orthorhombic PbSe [Cmcm, No. 63], two-dimensional structure, 3 layers thick
functional: LDA (VWN)
calculated energy gap: 0.88 eV
observed: bulk PbSe (phase not stated): band gap 0.27 eV (300 K, direct, at L point)